scandium aluminum tantalum oxide (ScAlTa₂O₈) (space group Imm2) by HSE06 hybrid DFT → polycrystalline shear wave velocity 4.040 km/s, Debye temperature ΘD from the average sound velocity 601.8 K
Gd₂YAg₂Al intermetallic (space group I4mm) by SevenNet-0 (machine-learned potential) → polycrystalline shear wave velocity 1.463 km/s, Debye temperature ΘD from the average sound velocity 169.0 K
PdRb₂OSe (space group Imm2) by DFT (PBEsol) → polycrystalline shear wave velocity 1.522 km/s, Debye temperature ΘD from the average sound velocity 178.0 K
Y₄AsBi₃ (space group Cmmm) by DFT (PBEsol) → polycrystalline shear wave velocity 2.189 km/s, Debye temperature ΘD from the average sound velocity 236.8 K
Pb₃Sn₂GeTe₆ (space group P1) by SevenNet-l3i5 (machine-learned potential) → polycrystalline shear wave velocity 1.524 km/s, Debye temperature ΘD from the average sound velocity 157.2 K
Cs2PbZn2Se4 (space group C2/m) by DFT (PBEsol) → polycrystalline shear wave velocity 1.676 km/s, Debye temperature ΘD from the average sound velocity 179.0 K
ZrTl₂Cl₄I₂ (space group C2/m) by DFT (PBEsol) → polycrystalline shear wave velocity 0.963 km/s, Debye temperature ΘD from the average sound velocity 101.7 K
Mo₂WRu₃Ni₆ intermetallic (space group C2/m) by SevenNet-l3i5 (machine-learned potential) → polycrystalline shear wave velocity 2.533 km/s, Debye temperature ΘD from the average sound velocity 363.1 K
strontium calcium cadmium sulfide (SrCa₄CdS₆) (space group C2/m) by DFT (PBEsol) → polycrystalline shear wave velocity 3.275 km/s, Debye temperature ΘD from the average sound velocity 383.0 K
MgRuIn intermetallic (space group Pmmm) by DFT (PBEsol) → polycrystalline shear wave velocity 2.723 km/s, Debye temperature ΘD from the average sound velocity 332.0 K
ordered La₂PtSi₂.₅Ge₀.₅ (space group Fmm2) by PET-OMat-S (machine-learned potential) → polycrystalline shear wave velocity 2.666 km/s, Debye temperature ΘD from the average sound velocity 313.3 K
B₅PAs₃Sb (space group R3m) by DFT (PBEsol) → polycrystalline shear wave velocity 4.844 km/s, Debye temperature ΘD from the average sound velocity 658.0 K
InCuSnS3 (space group P21/m) by r2SCAN meta-GGA → polycrystalline shear wave velocity 1.667 km/s, Debye temperature ΘD from the average sound velocity 202.6 K
KRb3Mg4Bi4 (space group I4mm) by PET-MAD-S 1.6 (machine-learned potential) → polycrystalline shear wave velocity 1.677 km/s, Debye temperature ΘD from the average sound velocity 168.8 K
Al₂InNAs₂ (space group Cm) by HSE06 hybrid DFT → polycrystalline shear wave velocity 3.188 km/s, Debye temperature ΘD from the average sound velocity 394.0 K
ordered In₀.₂₅Ga₀.₇₅P₀.₅Sb₀.₅ (space group Pm) by HSE06 hybrid DFT → polycrystalline shear wave velocity 2.687 km/s, Debye temperature ΘD from the average sound velocity 301.1 K